{"compound": "rutile TiO2", "space_group": "P42/mnm", "observed": "formation enthalpy -942 kJ/mol (rutile, 298 K)", "method": "PBEsol", "remark": "doubtful: it includes the strain energy of another functional's geometry", "formation energy [eV per atom]": -3.13}